DFT results

[r2SCAN+D3(BJ)-ATM] Ba2Sn3O8 (No. 12), +1.5% biaxial strain in the (001) plane: calculated E_g = 2.84 eV
[hybrid DFT (HSE06)] Ni8Sn (No. 139), +3% biaxial strain in the (001) plane, other dimensions held (remark: doubtful: it relaxed to a cell whose proportions differ from the given one's by over 8%): calculated E_g = 0.00 eV